{"compound": "FeCo2PtN", "space_group": "P4/mmm", "method": "HSE12s", "computed Eg [eV]": 0.0}
{"compound": "TlAgMnSnBr6", "space_group": "R3", "method": "LDA", "computed Eg [eV]": 1.1}